With r2SCAN meta-GGA, we obtain for BrCa₃ClIP (Pmmm) a bulk modulus of 39 GPa.
Calculations on a neutral missing O atom (VO) (site 2 of 2) in Ni₃O₆Pt (R3) (40-atom cell) with r2SCAN0 yield a calculated widest gap near the Fermi level of 1.743 eV, a calculated gap between filled and empty levels of 1.743 eV, a net spin moment of the cell of 0.000 μB and a largest spin moment on one atom of 1.779 μB.